DFT results

compound, space group, functional, result
Sc4Pt2Ag3, P-3m1, DFT (r2SCAN), average QTAIM atomic volume of Sc 11.4 Å^3; average QTAIM atomic volume of Pt 28.9 Å^3; average QTAIM atomic volume of Ag 22.1 Å^3
Rh3Ni2, C2/m, DFT (r2SCAN), average QTAIM atomic volume of Ni 10.5 Å^3; average QTAIM atomic volume of Rh 14.2 Å^3
Pt5Pd2Ta, I4/mmm, DFT (r2SCAN), average QTAIM atomic volume of Ta 11.3 Å^3; average QTAIM atomic volume of Pd 14.8 Å^3; average QTAIM atomic volume of Pt 16.5 Å^3
Y2Zn6Ge3, P-62m, DFT (r2SCAN), average QTAIM atomic volume of Y 16.4 Å^3; average QTAIM atomic volume of Zn 15.6 Å^3; average QTAIM atomic volume of Ge 23.1 Å^3
IrLaGeP, P4/nmm, DFT (r2SCAN), average QTAIM atomic volume of La 21.2 Å^3; average QTAIM atomic volume of Ir 21.4 Å^3; average QTAIM atomic volume of Ge 13.8 Å^3; average QTAIM atomic volume of P 27.3 Å^3
Zn3Cu4Ti2, P-3m1, DFT (r2SCAN), average QTAIM atomic volume of Ti 10.3 Å^3; average QTAIM atomic volume of Cu 14.3 Å^3; average QTAIM atomic volume of Zn 13.7 Å^3
C18H12CuN2O2, P21/c, r²SCAN+rVV10, average QTAIM atomic volume of N 11.9 Å^3; average QTAIM atomic volume of H 6.5 Å^3; average QTAIM atomic volume of Cu 11.5 Å^3; average QTAIM atomic volume of C 10.1 Å^3; average QTAIM atomic volume of O 14.9 Å^3
YFeSi3, I4mm, DFT (r2SCAN), average QTAIM atomic volume of Y 14.4 Å^3; average QTAIM atomic volume of Fe 14.9 Å^3; average QTAIM atomic volume of Si 16.3 Å^3
SrLa5As6, C2/m, r²SCAN+rVV10, average QTAIM atomic volume of Sr 19.6 Å^3; average QTAIM atomic volume of La 23.1 Å^3; average QTAIM atomic volume of As 36.9 Å^3
AgGeTe2, Pmn21, r²SCAN+rVV10, average QTAIM atomic volume of Ag 23.1 Å^3; average QTAIM atomic volume of Ge 22.2 Å^3; average QTAIM atomic volume of Te 35.7 Å^3
TbNaSe2, R-3m, r²SCAN+rVV10, average QTAIM atomic volume of Na 9.5 Å^3; average QTAIM atomic volume of Tb 16.8 Å^3; average QTAIM atomic volume of Se 37.4 Å^3
ZrAsP, Pnma, DFT (r2SCAN), average QTAIM atomic volume of Zr 13.2 Å^3; average QTAIM atomic volume of As 19.1 Å^3; average QTAIM atomic volume of P 22.2 Å^3
Sn2BiTl3Te6, C2/m, r²SCAN+rVV10, average QTAIM atomic volume of Tl 30.3 Å^3; average QTAIM atomic volume of Bi 26.9 Å^3; average QTAIM atomic volume of Sn 23.9 Å^3; average QTAIM atomic volume of Te 38.4 Å^3
TaZrC2, P4/mmm, DFT (r2SCAN), average QTAIM atomic volume of Zr 10.7 Å^3; average QTAIM atomic volume of Ta 11.5 Å^3; average QTAIM atomic volume of C 12.8 Å^3
Sn2Ir3Ca, P6/mmm, DFT (r2SCAN), average QTAIM atomic volume of Ca 14.3 Å^3; average QTAIM atomic volume of Ir 23.4 Å^3; average QTAIM atomic volume of Sn 17.0 Å^3
Mn2TlRb2Cl7, I4/mmm, r²SCAN+U+rVV10, average QTAIM atomic volume of Rb 28.1 Å^3; average QTAIM atomic volume of Tl 30.4 Å^3; average QTAIM atomic volume of Mn 10.8 Å^3; average QTAIM atomic volume of Cl 30.2 Å^3
Zn3Co4Nb2, C2/m, DFT (r2SCAN), average QTAIM atomic volume of Nb 13.8 Å^3; average QTAIM atomic volume of Co 13.3 Å^3; average QTAIM atomic volume of Zn 12.6 Å^3
InTl2RbBr4, P2/m, r²SCAN+rVV10, average QTAIM atomic volume of Rb 28.3 Å^3; average QTAIM atomic volume of Tl 33.4 Å^3; average QTAIM atomic volume of In 32.7 Å^3; average QTAIM atomic volume of Br 41.5 Å^3
Zn3Ti4Zr2C3, C2/c, DFT (r2SCAN), average QTAIM atomic volume of Zr 15.1 Å^3; average QTAIM atomic volume of Ti 9.8 Å^3; average QTAIM atomic volume of Zn 20.7 Å^3; average QTAIM atomic volume of C 13.2 Å^3
CaZn2Sn2, P21/m, DFT (r2SCAN), average QTAIM atomic volume of Ca 16.0 Å^3; average QTAIM atomic volume of Zn 19.4 Å^3; average QTAIM atomic volume of Sn 30.7 Å^3
Rb2HfI4Br2, I4/mmm, r²SCAN+rVV10, average QTAIM atomic volume of Rb 30.8 Å^3; average QTAIM atomic volume of Hf 13.3 Å^3; average QTAIM atomic volume of I 49.1 Å^3; average QTAIM atomic volume of Br 39.2 Å^3
Bi5GaSr2, I4mm, r²SCAN+rVV10, average QTAIM atomic volume of Sr 20.1 Å^3; average QTAIM atomic volume of Ga 27.9 Å^3; average QTAIM atomic volume of Bi 35.9 Å^3
RuMn3Hf4, P4/mmm, DFT (r2SCAN), average QTAIM atomic volume of Hf 14.4 Å^3; average QTAIM atomic volume of Mn 17.6 Å^3; average QTAIM atomic volume of Ru 21.2 Å^3
Pu3K4CsO12, C2/m, r²SCAN+U, average QTAIM atomic volume of Cs 28.5 Å^3; average QTAIM atomic volume of K 19.7 Å^3; average QTAIM atomic volume of Pu 14.2 Å^3; average QTAIM atomic volume of O 16.0 Å^3